Simulation summary

According to PBE0-D3(BJ), gaseous NH2Br has a dipole moment μ of 1.76 D, a HOMO eigenvalue of -7.35 eV, a computed E_LUMO − E_HOMO of 5.93 eV, an E_ZPE of 68.4 kJ mol⁻¹, a standard molar entropy at 298 K of 252 J/(mol K) and a harmonic wavenumber of the strongest infrared band of 1020 cm-1. At the rev-vdW-DF2 level, tailed-C7 adsorbed on Rh(111) (tailed-C7: a ring of six bare carbon atoms with a seventh on it) (remark: this method missed its lab check) shows an E_form using CH4 gas and H2 gas as references of 13.04 eV. According to LAK on r²SCAN geometries, an O atom (neighbours Zn at 1.88 Å (which has 3 O), In at 2.04 Å (3 O), In at 2.08 Å (5 O); 2.81 Å from the defect) at an O vacancy holding one H (charge 0; as H on metal; the missing O was bonded to 1 In, 1 Ga and 2 Zn; nearest metals Ga at 1.9 Å, Zn at 2.4 Å, Zn at 2.5 Å, In at 2.9 Å and Ga at 3.4 Å) in a-InGaZnO4 model prepared by cooling at 270 K/ps (remark: a learned potential made the glass; this form is never the stable one in HSE06) has a s-projected atomic spin population (PAW sphere) of 0.004 electrons and a p component of the local spin magnetization in the PAW sphere of 0.050 electrons. At the r²SCAN-D4//ωB97X-D3(BJ) level, the gas-phase dissociation Sn(nBu)Cl2 → Sn(nBu)Cl + Cl (remark: not checked against measurements) shows a 0 K bond dissociation energy of 2.74 eV. At the rev-vdW-DF2//r²SCAN+rVV10 level, the reaction HI(g) → I(surface) + 1/2 H2(g) on clean Ag(111) surface after uptake of 10.4 I atoms/nm² (0.86 nm² slab cell) (remark: r2SCAN+rVV10 missed its lab check; a rebuilt layer, which a real surface needn't reach) shows a ΔE_r averaged over coverage from 0 to this value of -0.99 eV. According to r2SCAN meta-GGA, slip on (010) with slip vector [100] in zirconium disilicide in Cmcm, no. 63 (slip between adjacent atomic layers 1.54 Å apart, cell setting with c < a < b) (remark: not checked against measurements; this method probably overstates the magnetism) has a γ_usf with in-plane atomic positions held fixed and relaxation along the plane normal of 2224 mJ/m², a normalised shear displacement at the peak of the γ-line, out-of-plane relaxation only of 0.5 and a maximum restoring stress, relaxation along the plane normal only of 23.77 GPa. According to harmonic transition-state theory on r²SCAN+rVV10//rev-vdW-DF2, SiH3N(C(CH3)(NCH3))(CH3)* → Me-amd* + SiH3* on the Ni/Si-terminated NiSi(111) surface (Me-amd: N,N'-dimethylacetamidinate) (remark: the same calculation in rev-vdW-DF2 missed its lab check on barriers; it probably has a faster way to split) has a log10 k_fwd (s⁻¹) at 200 °C of 5.0, a log10 k_fwd (s⁻¹) at 300 °C of 6.4, a log10 k_fwd (s⁻¹) at 400 °C of 7.5, a log10 k_b (s⁻¹ per site, unit coverages) at 300 °C of 0.6 and a base-10 logarithm of the reactive sticking coefficient at 300 °C of 0.0. At the HISS level, an O vacancy near where Al2O3 meets the (0001) face of 4H-SiC (0.8 Å into the amorphous Al2O3 from interface 1, the Si face, (0001), of 4H-SiC against Al2O3, total charge 0, reaction: the O vacancy + H2 → 2 H on its cations) (remark: one path at one site in one model; not checked against measurements) shows an energy barrier from the initial state to the transition state of 1.01 eV, an E_TS − E_FS of 1.73 eV and an energy difference between final and initial states, E_f − E_i of -0.72 eV. According to HSE06 ΔSCF on r²SCAN+rVV10 geometries, a C atom (bonded to 2 C and N) of intact adsorbed aniline on amorphous Al2O3 with 7.2 F per nm² (coverage 0.90 per nm²) (remark: not checked against measurements; one small patch, and a learned potential made the glass; the surface is metastable, as it has a lower form; a bond of the surface opens) has a C 1s BE shift from C bonded to N and 2 C in aniline vapor of 0.91 eV. According to r²SCAN+rVV10, wurtzite GaN containing 25 at.% scandium relative to total cations ((0001) film, biaxial strain ε = -3%, one quasi-random cation arrangement in a Ga36Sc12N48 cell) (remark: this method missed its lab check) has a basal-plane high-frequency permittivity ε_∞,11, 3 ∥ c of 5.57 and an ε_∞ parallel to c of 5.84. According to rev-vdW-DF2, Ru(tmm)(CO)3 adsorbed on Ru(10-15) (tmm: trimethylenemethane) (remark: this method missed its lab check) has a binding energy to the surface (negative if bound) of -4.77 eV and an E_f (vs. Ru(s), CH4(g), H2O(g), H2(g)) of 5.50 eV. According to r2SCAN meta-GGA, an O atom (bonded to 2 In and 2 Zn; 3.50 Å from the defect) at an O vacancy (charge 0; the missing O was bonded to 2 In, 1 Ga and 1 Zn; nearest metals Ga at 1.7 Å, Zn at 1.7 Å, In at 2.5 Å, In at 3.0 Å and Ga at 3.5 Å) in amorphous indium gallium zinc oxide with an atomic ratio of In:Ga:Zn = 5:1:3 (remark: such values missed their lab check; a learned potential made the glass) has a ¹⁷O quadrupole coupling C_Q (eQV_zz/h) of -0.93 MHz and an EFG asymmetry parameter η of 0.77. According to rev-vdW-DF2//r²SCAN+rVV10, SiH4 on the fluorinated (001) surface of monoclinic ZrO2 carrying 7.5 bridging F atoms per nm² (molecular adsorption, coverage 0.93 nm⁻²) (remark: not checked against measurements) has a ΔE_ads (negative means binding) of -0.34 eV. According to r²SCAN + spin-orbit coupling + Boltzmann transport with a constant mean free path, Bi9I2 in P21/m, no. 11 (r2SCAN-relaxed structure, b < a < c) (remark: the same calculation in r2SCAN missed its lab check; without dispersion, so weakly bound layers or chains may lie too far apart; the mean Hall coefficient's sign depends on the scattering that is assumed; so anisotropic that a polycrystal's value can lie far from the mean) has a directional mean of the ordinary Hall coefficient for ω_cτ ≪ 1 at 295 K (R_H < 0 for electrons) of 29.4 ×10⁻¹⁰ m³/C. According to DFT (PBEsol), the band of the symmetric Ge-H stretch of GeH3 bonded to Si (one mode per cell) at the reacting site after the step GeH4(g) → GeH3* + H* (at two bonded surface atoms (bare Si and bare Si)) on Si(110) slab with H atoms on the remaining surface sites (1.3 nm² per periodic cell) (remark: the product may have lower forms) has a harmonic frequency of 2052 cm-1. At the PBEsol + non-self-consistent spin-orbit coupling on rescaled r²SCAN geometries level, a free-standing 1.24 nm diameter [110] nanowire of Ir in Fm-3m (23 atoms per repeat, 300 K, current along the wire) (remark: not checked against measurements; functionals differ widely on its moments; its moments gain little, and may vanish with more k-points) shows a ballistic conductance at E − E_F = -0.2 eV of 20.6 G₀, a ballistic conductance at E − E_F = -0.1 eV of 21.9 G₀, a ballistic conductance at E − E_F = +0.1 eV of 21.0 G₀ and a ballistic conductance at E − E_F = +0.2 eV of 22.2 G₀. At the rev-vdW-DF2 level, cubic zirconium nitride shows a d_min(N-N) of 3.238 Å, a closest N-Zr contact of 2.290 Å and a d_min(Zr-Zr) of 3.238 Å. According to PBE0-D3(BJ)//ωB97X-D3(BJ), an intermediate of the gas-phase reaction RuCp2 + SiF(OSiH3)3 → RuCpF + Si(OSiH3)3(cyclo[CHCHCHCHCH]) (singlet, with both the old and the new bonds; second reactant: a molecular model of a fluoride; surface modeled: silica) (remark: not checked against measurements) has an enthalpy minus the summed enthalpies of the isolated reactants, all at 298 K of 224.8 kJ mol⁻¹. At the r²SCAN+rVV10 level, polar orthorhombic (Pca21) HfO2 (clamped to the polar phase's (001) plane at 0% biaxial strain, in its own lowest orientation) shows a Bader charge of Hf (average) of 2.73 e and a Bader charge of O (average) of -1.37 e. At the DFT-LDA level, polar orthorhombic ZrO2 (space group Pca2_1) with 6.25% of the cations replaced by Y and 6.25% by Ta (fully relaxed, single Zr28Y2Ta2O64 SQS) (remark: not checked against measurements) shows a computed bandgap energy (counting any defect levels) of 3.65 eV. At the r²SCAN+rVV10 level, the etch step (*O)2SnF2 + H2O(g) → (*O)SnF2(OH) + *OH (H2O breaking the Sn-O back bond; once the site has reacted with 1 HF; Sn in place of the reacting Si atom; the site also has a dative bond to *OH) on (101) surface of α-cristobalite SiO2 with a single-silanol density of 4.9 nm⁻² (A_cell = 1.63 nm²) (remark: the saddle covers only part of the step) shows a Δμ_⊥ per cell (initial surface → TS, outward positive) of -0.03 e Å. According to RPBE//rev-vdW-DF2, the reaction Ti(C6H6)* → Ti(cyclo[CCHCHCHCHCH])* + H* on Si-terminated TiSi(210) (axes b < c < a) (remark: this method puts whole depositions too far uphill) has a surface reaction energy ΔE, each adsorbate in its own cell of 0.33 eV. According to HSE06 hybrid DFT, an interstitial Mo atom (Mo_i) in zinc-blende boron phosphide has a shortest Mo–B bond length, q = +2 of 2.05 Å, a shortest Mo–B bond length, q = +1 of 2.02 Å and a shortest Mo–B bond length, q = 0 of 2.06 Å. According to PBEsol + dilute-defect thermodynamics with r²SCAN vibrations, an Al antisite on the vanadium site (Al_V) in vanadium trialuminide in I4/mmm, no. 139 (tetragonal D0_22-ordered, space group I4/mmm (No. 139)) (remark: not checked against measurements) has a base-10 logarithm of the equilibrium number of defects per lattice site at 400 °C in the stoichiometric compound of -12.6, a log10 c_eq (per lattice site) at 400 °C, Al-rich by 0.2 at.% of -4.2 and a log10 c_eq (per lattice site) at 400 °C, V-rich by 0.2 at.% of -19.0. At the PBE0-D3(BJ)//ωB97X-D3(BJ) level, the gas-phase dissociation SiH(NEt2)2 → SiH(NEt2) + NEt2 (remark: not checked against measurements) shows a 0 K bond dissociation energy of 2.22 eV. According to dielectric-dependent range-separated hybrid r²SCAN, the Au adatom on freestanding 1L b-Sb (buckled antimonene) has an equilibrium charge state at midgap of 0.00 e, a highest thermodynamically stable charge state of 1 e and a smallest stable q (signed) of -1 e. According to r²SCAN + transition-state theory with r²SCAN vibrations, the Si adatom on Si-terminated MnP-type RhSi(011) (ideal cut, lowest-energy termination) (remark: this method missed its lab check on pure metals' adatoms) has a log10 of the surface-defect hopping diffusivity in cm²/s at 300 °C, parallel to [100] of -14.4, a log10(δD_s / cm³ s⁻¹) at 100 °C along [100], stoichiometric crystal of -34.1, a log10(δD_s / cm³ s⁻¹) at 300 °C along [100], stoichiometric crystal of -25.4 and a log10(δD_s / cm³ s⁻¹) at 400 °C along [100], stoichiometric crystal of -23.0. At the r²SCAN on HSE06 geometries level, an O interstitial (O_i) in rutile tin dioxide (charge +1, spin 1/2, about C1 symmetry, nucleus: Sn with 6 O at 1.96 to 2.11 Å, 2.11 Å from the atom with the most spin) (remark: the isotropic part lacks core polarization) shows an isotropic component of the tin-119 hyperfine tensor of 46.5 MHz and an axial component b of the tin-119 hyperfine tensor (A∥ = A_iso + 2b) of -2.16 MHz. According to DFT-LDA, a bilayer of PtSSe (S-Pt-Se from the bottom) on H-MoTe2 midway between AbA BcA and AbA CaB stacking (registry given bottom first, anions in caps, strained to a shared lattice constant a) (remark: not checked against measurements) has a stacking energy referenced to AbA BcA of 54.32 meV per unit cell, an interlayer spacing d (between the facing atomic planes) of 3.052 Å and a dipole potential step (upper vacuum relative to lower vacuum) of 269.7 mV. According to DFT-LDA, HfO2 (polar orthorhombic, No. 29) doped with V on 6.25% of cation sites and N on 3.12% of anion sites (fully relaxed, single Hf30V2O62N2 SQS) (remark: not checked against measurements) has a computed bandgap energy (counting any defect levels) of 2.10 eV. According to RPBE at r²SCAN's lattice, an O–Zr defect pair (O_i–Zr_Ga) in beta-gallium(III) oxide (charge +1, at a 6-fold site of Ga and a 3-fold site of O, C1 symmetry, atom: the defect's O, with 1 O, 1 Ga and 1 Zr as neighbours) (remark: the structure may be metastable in r2SCAN) has an ω_E (stiffest axis, all other atoms clamped, 80-site cell, 1 k-point) of 521 cm-1. According to HSE06 hybrid DFT, F occupying the oxygen site in amorphous 1:3:6 In-Ga-Zn oxide (E_F = E_CBM, μ referenced to ½F2 and ½O2) (remark: a learned potential made the glass; not checked against measurements; some of its traps are shallow in r2SCAN, and may ionise in a larger cell) has a SD of E_form over sites (charge state -1) of 0.38 eV.